RPBE//rev-vdW-DF2 gives SiBrCl(a) → SiCl(a) + Br(a) on the Si-terminated (112) face of the tetragonal polymorph of WSi2 (remark: not checked against measurements) a reaction energy for separately adsorbed reactants and products of -0.39 eV.

rev-vdW-DF2//r2SCAN+rVV10 predicts that the ligand transfer F* + NbCl5 → Cl* + NbFCl4, which hands Cl to a top Al atom (originally bonded to 3 O and 3 F) on fluorinated α-Al2O3(0001) with 15.3 F/nm² (periodic surface cell, 1.37 nm² in area) (remark: not checked against measurements; a surface atom is also pulled from its site; the product has a lower form) has a net reaction energy including product desorption, relative to the separated reactants of 2.28 eV.

optB88-vdW//rev-vdW-DF2 gives Mo(CH2CHCHCH2)(ads) → Mo(CH2CHCHCH)(ads) + H(ads) on the Mo(110) surface (remark: this method puts whole depositions too far uphill) a reaction energy for separately adsorbed reactants and products of -0.29 eV.

RPBE//rev-vdW-DF2 predicts that the reaction IrF6* + AlI3* → IrF5* + AlFI3* on the Al/Ir-terminated IrAl(110) surface (remark: this method puts whole depositions too far uphill; the surface itself rearranges; a bond is so stretched that an adsorbate may be little more than its pieces) has a reaction energy for separately adsorbed reactants and products of -2.96 eV.

RPBE//r2SCAN+rVV10 predicts that the reaction H* + H* → H2(g) (recombinative desorption) at the two atoms of one dimer (Si-H and Si-H) on otherwise clean Si(001)-2×1 at ε∥ = +1.5% (slab model with a 2.44 nm² lateral cell) (remark: not checked against measurements) has a ΔE_rxn (separated products) of 1.70 eV, a reaction energy to the adsorbed products, before desorption of 1.72 eV and a desorption energy of the gas-phase product of -0.02 eV.

rev-vdW-DF2//r2SCAN+rVV10 predicts that the reaction O-GaMe2* + O → O-GaMe(CH2)* + OH (hydrogen abstraction by a radical; following O-H* + GaMe3 → O-GaMe2* + CH4; the grafted Ga is bonded to one O and one OH of the surface) on OH-terminated β-Ga2O3(010) with 5.8 terminal OH/nm² plus 5.8 bridging OH/nm² (slab model with a 1.37 nm² lateral cell) (remark: not checked against measurements; its electronic state is in doubt) has a product-complex energy relative to the separated reactants (products adsorbed, not yet desorbed) of -1.21 eV and a desorption energy of the gas-phase product of 0.83 eV.

RPBE//rev-vdW-DF2 gives the reaction AlH3Cl* + ScCl2* → AlH2Cl* + ScHCl2* on the Al/Sc-terminated Al3Sc(111) surface (remark: this method puts whole depositions too far uphill) a reaction energy for separately adsorbed reactants and products of -0.35 eV.

RPBE//rev-vdW-DF2 gives iodine transfer from adsorbed SiHI to the Si-terminated (10-11) surface of hexagonal MoSi2 to form adsorbed SiH (remark: not checked against measurements; the surface itself rearranges) a reaction energy for separately adsorbed reactants and products of -0.58 eV.

rev-vdW-DF2//r2SCAN+rVV10 predicts that the reaction OH* + BuNH2 → C4H10N* + H2O (BuNH2 = butylamine) on methylated amorphous SiO2 (a model of SiOCH), with 2.8 Si-CH3 and 1.4 OH per nm² (1.45 nm² cell) (remark: not checked against measurements; one patch of a glass that a learned potential made; the slab may have a lower form) has a reaction energy to the adsorbed products, relative to the separated reactants of -0.24 eV, an energy of the separated products relative to the separated reactants of 0.16 eV and an E_des of the gaseous product of 0.40 eV.

rev-vdW-DF2//r2SCAN+rVV10 gives the reaction Hf(NO3)4 → HfN4O12* (with its ring open) at a full inhibitor layer of butanethiol (bound by BuSH → C4H9* + S* + ½ H2; 2.7 per nm²), less one molecule per cell, on clean W(110) (1.48 nm² of surface per supercell) (remark: not checked against measurements) a reaction energy to the adsorbed products, relative to the separated reactants of -5.61 eV.

rev-vdW-DF2 predicts that the dissociation step *CH3C(C)O → *CH3CO + *C on the (111) facet of Ir (remark: not checked against measurements) has a reaction energy for separately adsorbed reactants and products of -0.16 eV.

r2SCAN+rVV10//rev-vdW-DF2 predicts that the reaction CN* → C* + N* on N/Ti-terminated TiN(100) (remark: not checked against measurements) has a reaction energy for separately adsorbed reactants and products of 2.83 eV.

optB88-vdW//rev-vdW-DF2 predicts that the reaction CH3NH2* → CH3* + NH2* on Si/Ti-terminated C54-TiSi2(131) (axes a < b < c) (remark: not checked against measurements) has a reaction energy for separately adsorbed reactants and products of -0.40 eV.

rev-vdW-DF2 predicts that the reaction SiHSiH* → 2 SiH* on Ru(10-15) (remark: not checked against measurements; an adsorbate has partly split) has a reaction energy for separately adsorbed reactants and products of -0.17 eV.

r2SCAN+rVV10 gives the reaction Si-C + HF → Si-F + H-C of one molecule with one Si-C bond in hydrogenated amorphous silicon carbonitride (SiCN:H) with 39% H (modelled as Si36N22C28H54) (lowest found in a search over such bonds) (remark: this method missed its lab check on reaction energies; the glass is a bond-switching model) a product-state energy with the free molecule plus empty glass as the zero of energy (negative = more stable) of -2.65 eV.

PBE0-D3(BJ) on r2SCAN+rVV10 geometries gives the reaction Al-O + HF → Al-F + H-O of one molecule with one Al-O bond in amorphous Zr2Al2O7 (at one 2 Å bond picked as typical, with the attacked Al bonded to 6 O, and the leaving O to 2 Al and 1 Zr at angles of 98° and 126° to the bond) (remark: the same calculation in r2SCAN+rVV10 missed its lab check on reaction energies; a learned potential made the glass; other bonds change too; the search is unsure in glasses with a metal; the molecule falls apart with no barrier) a product-state energy with the free molecule plus empty glass as the zero of energy (negative = more stable) of -0.41 eV.

rev-vdW-DF2 predicts that HI* → H* + I* on Al-terminated Al3Ti(110) (remark: not checked against measurements) has a reaction energy for separately adsorbed reactants and products of -1.43 eV.

rev-vdW-DF2 predicts that the decomposition of adsorbed SiCl3OC(CH3)(CHC(CH3)(O)) to adsorbed acetylacetonate and adsorbed SiCl3 on the silicon-terminated (011) face of RhSi in the MnP structure (indexed with b < a < c) (acac: acetylacetonate) (remark: not checked against measurements; a lower, chelated state may have been missed) has a reaction energy for separately adsorbed reactants and products of -0.36 eV.

HSE06-D3(BJ)//r2SCAN+rVV10 gives the reaction PH2* → PH* + H* (decomposition of an adsorbed fragment; the group's H moves to a surface Si atom that is two bonds from its site) at two neighbouring atoms of a step's edge (Si-PH2 and bare Si) on bilayer-stepped 4H-SiC(000-1), otherwise H-saturated (slab model with a 2.62 nm² lateral cell) (remark: not checked against measurements) a reaction energy of -0.32 eV.

HSE06-D3(BJ)//r2SCAN+rVV10 with a ωB97M-V cluster correction predicts that the reaction Cl* + H* → HCl(g) (recombinative desorption) at the two atoms of one dimer (Ge-Cl and Ge-H) on otherwise H-covered Si0.5Ge0.5(001)-2×1, strained to the lattice of Si (−2.0%) (2.36 nm² cell) (remark: not checked against measurements; one random arrangement of the alloy) has a ΔE_rxn (separated products) of 2.15 eV, a reaction energy to the adsorbed products, before desorption of 1.85 eV and a desorption energy of the gas-phase product of 0.30 eV.

r2SCAN on r2SCAN+rVV10 geometries gives the reaction Si-OH + NH3 → Si-NH2 + H2O of one molecule with one Si-OH bond in a-SiO2 with OH:Si = 1:6 (Si36O75H6 cell) (local geometry of one 1.61 Å bond selected for an energetically low transition state: target Si linked to 4 O, outgoing O to 1 H and 1 Si at 131° relative to the reacting bond) (remark: the same calculation in r2SCAN+rVV10 missed its lab check on reaction energies; the glass is a bond-switching model) an overall reaction energy from the separated molecule and glass to the reacted glass and gaseous by-product (negative if exothermic) of 0.70 eV.

RPBE//rev-vdW-DF2 predicts that the reaction BC* → B* + C* on Si-terminated TaSi2(10-12) (remark: not checked against measurements; the surface itself rearranges) has a reaction energy for separately adsorbed reactants and products of 0.58 eV.

rev-vdW-DF2 gives SiH2I* → SiHI* + H* on the Si-terminated CoSi2(111) surface (remark: not checked against measurements) a reaction energy for separately adsorbed reactants and products of -0.29 eV.

optB88-vdW//rev-vdW-DF2 gives the reaction CH3NH* → CH3N* + H* on Ni/Si-terminated NiSi(111) (remark: not checked against measurements) a reaction energy for separately adsorbed reactants and products of -0.32 eV.

r2SCAN on r2SCAN+rVV10 geometries predicts that the reaction Sn-O + HF → Sn-F + H-O of one molecule with one Sn-O bond in amorphous SnO2 (at one 2.05 Å bond picked for a low transition state, with the attacked Sn bonded to 5 O, and the leaving O to 3 Sn at angles of 106° and 126° to the bond) (remark: the same calculation in r2SCAN+rVV10 missed its lab check on reaction energies; a learned potential made the glass; other bonds change too; the search is unsure in glasses with a metal; the molecule falls apart with no barrier; the attacked bond doesn't fully break) has a product-state energy with the free molecule plus empty glass as the zero of energy (negative = more stable) of -0.95 eV.

RPBE//rev-vdW-DF2 predicts that the surface step AlH(CH3)2* + RuCl2(CO)3* → AlH(CH3)2Cl* + RuCl(CO)3* on the aluminum-terminated (100) face of RuAl (remark: this method puts whole depositions too far uphill) has a reaction energy for separately adsorbed reactants and products of -0.35 eV.

RPBE//rev-vdW-DF2 gives the reaction Al(CH3)Cl2* → AlCl2* + CH3* on Al/Ni-terminated NiAl(110) (remark: this method puts whole depositions too far uphill) a reaction energy for separately adsorbed reactants and products of 0.55 eV.

rev-vdW-DF2 gives CH3N(CH3)CHC(CH3)(O)O(ads) → CH3N(CH)CH3(ads) + CH3C(O)O(ads) on Cu(111) (remark: not checked against measurements) a reaction energy for separately adsorbed reactants and products of -0.52 eV.

HSE06-D3(BJ)//r2SCAN+rVV10 gives the reaction HfCl4 → HfCl3* + Cl* at a full inhibitor layer of 3-hexyne (bound by hexyne + H* → C6H11*; 2.5 per nm²) on a-HfO2 (6.7 OH/nm²) (1.19 nm² of surface per supercell) (remark: not checked against measurements; includes a rearrangement of the surface; one patch of a glass that a learned potential made) a reaction energy to the adsorbed products, relative to the separated reactants of -1.35 eV.

RPBE//rev-vdW-DF2 predicts that loss of one H atom from adsorbed AlHI to the surface, forming AlI* and H*, on Al-terminated CuAl2(001) (θ phase) (remark: this method puts whole depositions too far uphill) has a reaction energy for separately adsorbed reactants and products of 0.14 eV.

ωB97M-V//r2SCAN+rVV10 gives the ligand transfer F* + HCOOH → HCOO* + HF, which hands HCOO to the added Al atom (originally bonded to 5 F) on α-AlF3(01-12) with one extra AlF3 formula unit (periodic surface cell, 1.92 nm² in area) (remark: not checked against measurements; the product has a lower form) a net reaction energy including product desorption, relative to the separated reactants of 0.51 eV and a desorption energy of the volatile product of 1.48 eV.

rev-vdW-DF2 on r2SCAN+rVV10 geometries gives the reaction Hf-N + NH3 → Hf-NH2 + H-N of one molecule with one Hf-N bond in Hf2Si2O5N2 in the amorphous state (one typical bond, r = 2.38 Å, θ(Hf–N–X) = 94°/96°/141°, nearest neighbors of attacked Hf: 4 O and 2 N, of leaving N: 2 Si and 2 Hf) (remark: the same calculation in r2SCAN+rVV10 missed its lab check on reaction energies; a learned potential made the glass; other bonds change too; the search is unsure in glasses with a metal) a product-state energy with the free molecule plus empty glass as the zero of energy (negative = more stable) of 1.00 eV.